Calculated properties

r2SCAN+rVV10 run on BaNbO3 (100) on a PdAs2 (100) substrate finished: interface separation energy = 1.67 J/m2, shortest distance across the interface = 2.65 Å, Φ(BaNbO3) − Φ(PdAs2) = -2.51 eV
r2SCAN+rVV10 run on Zr3Al3C5 (0001) on a Ga2AsP (100) [zincblende (110)] substrate (remark: this method failed a lab check: work of separation) finished: interface separation energy = 1.93 J/m2
r2SCAN+rVV10 run on SrNbO3 (010) on a PdCoO2 (0001) substrate finished: interface separation energy = 4.11 J/m2, shortest distance across the interface = 2.30 Å, Φ(SrNbO3) − Φ(PdCoO2) = -5.45 eV
r2SCAN+rVV10 with HSE06 band edges run on Co2MnSi (111)/AgCuS (100) contact (remark: this method failed a lab check: a barrier's change between two metals on one substrate) finished: Schottky barrier Φ_n = 0.57 eV, Schottky barrier Φ_p = 0.56 eV
r2SCAN+rVV10 run on As2Te3 (100) on an AsS2 (100) substrate finished: interface separation energy = 0.31 J/m2, shortest distance across the interface = 3.36 Å, interfacial dipole = -0.12 eV
r2SCAN+rVV10 run on PbWO4 (101)–Ir (001) interface finished: separation between the metal and substrate slabs = 2.14 Å
r2SCAN+rVV10 with HSE06 band edges run on GeSe (100) deposited on hexagonal BN (0001) finished: valence band discontinuity ΔE_v (positive if higher in GeSe) = 1.89 eV, conduction band discontinuity ΔE_c (positive if higher in GeSe) = -2.30 eV
a dielectric-dependent hybrid+SOC run on Pb0.5Sr0.5HfO3/PbSnO3 interface (substrate: PbSnO3(001)) (remark: this method failed a lab check: barrier for electrons) finished: conduction band discontinuity ΔE_c (positive if higher in PbSnO3) = -1.465 eV
r2SCAN+rVV10 run on ZrTe (10-11) on a MgMoN2 (0001) substrate (remark: this method failed a lab check: work of separation) finished: interface separation energy = 1.34 J/m2
r2SCAN+rVV10 with HSE06 band edges run on hexagonal C (0001)/tetragonal GeO2 (100) contact (remark: this method failed a lab check: a barrier's change between two metals on one substrate) finished: Schottky barrier Φ_n = 0.00 eV, Schottky barrier Φ_p = 3.75 eV
r2SCAN+rVV10 run on InSb (110) deposited on CdTe (110) (remark: this method missed its lab check) finished: conduction band discontinuity ΔE_c (positive if higher in InSb) = -0.39 eV
HSE06+SOC run on Zn0.75Mg0.25O/Zn0.625Mg0.375O interface (substrate: ZnO(0001)) (remark: this method failed a lab check: barrier for holes) finished: valence band discontinuity ΔE_v (positive if higher in Zn0.75Mg0.25O) = 0.121 eV